DFT results

| formula | symmetry | functional | result |
|---|---|---|---|
| Ba2Ag2Ga3 | C2/m | r2SCAN meta-GGA | elastic constant (C46) -4.2 GPa |
| potassium copper indium fluoride (KCu2InF8) | I422 | r²SCAN+U | calculated band gap 3.67 eV |
| intermetallic AgAu5Zn2 | Pbam | r2SCAN meta-GGA | nearest neighbours (Ag–Au) 2.83 Å; nearest neighbours (Au–Zn) 2.85 Å |
| intermetallic CuAuGa | I4mm | r2SCAN meta-GGA | unscreened plasma energy of free electrons 8.04 eV; least unscreened plasma energy over polarisations 7.71 eV; lowest plasmon 11.65 eV; plasmonic quality −ε1/ε2 at 633 nm 1.8; sunlight absorbed by an opaque piece 25 %; daylight through a 10 nm film 38 % |
| CrBaSe2F | P2_1/m | r2SCAN meta-GGA | quadrupole coupling size (Cr) 6.60 MHz; highest NQR line (Cr) 3.43 MHz; field gradient Vzz (F) 7.16 ×10²¹ V/m²; field gradient's asymmetry (F) 0.22 |
| C9H4N2O4Pb | P2_1/c | r²SCAN+rVV10 | electron mass within layers 7.4 m_e; electron density of states mass 12 m_e; effective density of conduction states at 300 K 1.1e+21 per cm³; distance to the next conduction band 0.00 eV; hole mass 3.5 m_e; hole mass within layers 2.3 m_e |
| TiIrO4 | Cmmm | r2SCAN meta-GGA | volume 10.6 Å³/atom |
| LaNi9Si3 | C2/m | r2SCAN meta-GGA | interband ε2 (0.5 eV) 91; interband ε2 (0.75 eV) 63; interband ε2 (1 eV) 47; interband ε2 (1.25 eV) 34; interband ε2 (1.5 eV) 29; interband ε2 (2 eV) 21 |
| calcium copper vanadium oxide (CaCu3V4O12) | R-3 | r²SCAN+U | plasma frequency 0.43 eV; rms Fermi velocity 1.18 ×10⁵ m/s; resistivity times mean free path 355 ×10⁻¹⁶ Ω m²; lowest plasma frequency 0.42 eV; highest plasma frequency 0.45 eV; resistivity times mean free path along best axis 353 ×10⁻¹⁶ Ω m² |
| intermetallic ZrTiCuIn | P4mm | r2SCAN meta-GGA | plasma frequency 2.48 eV; rms Fermi velocity 3.01 ×10⁵ m/s; resistivity times mean free path 25.1 ×10⁻¹⁶ Ω m²; lowest plasma frequency 1.61 eV; highest plasma frequency 2.81 eV; resistivity times mean free path along best axis 19.3 ×10⁻¹⁶ Ω m² |
| intermetallic ThZn4Ga3 | P4/mmm | r2SCAN meta-GGA | permittivity at 633 nm (ε1) 6.5; permittivity at 633 nm (ε2) 25 |
| magnesium rhodium platinum boride (Mg2Rh5PtB2) | P4/mbm | r2SCAN meta-GGA | quadrupole coupling size (B) 0.524 MHz; highest NQR line (B) 0.276 MHz |